At the HSE06 level, BaMgO2 (Pnma) shows a CBM effective mass of 0.54 m_e.
According to HSE06, InPd₂Zr₂Sb (No. 122) (remark: doubtful) has a CBM effective mass of 0.44 m_e.
At the MGGAC level, Ag2TeI6 (P-31m) (remark: doubtful) shows a CBM effective mass of 0.76 m_e.
According to rev-vdW-DF2, a freestanding sheet of SnPS₃ (No. 148) (1 layer thick) has a CBM effective mass of 0.77 m_e.